crystal, space group, case, functional, remark, result
TiSi2, Fddd, "Ca in solid solution, chemical potentials bounded by the elemental phases or spontaneous vacancy formation, competing compounds not considered", optB86b-vdW on r2SCAN geometries, the same calculation in r2SCAN missed its lab check, "activation energy for Si-vacancy-mediated diffusion at equilibrium under Ti-rich conditions, referenced to the most stable site 2.05 eV; equilibrium Ea for Si-vacancy-assisted diffusion from the ground-state site, Si-rich 4.01 eV"
NiSi2, Fm-3m, "Bi in solid solution, chemical potentials bounded by the elemental phases or spontaneous vacancy formation, competing compounds not considered", r²SCAN, this method missed its lab check; this route is in doubt, "activation energy for Si-vacancy-mediated diffusion at equilibrium under Ni-rich conditions, referenced to the most stable site 0.70 eV; equilibrium Ea for Si-vacancy-assisted diffusion from the ground-state site, Si-rich 0.87 eV"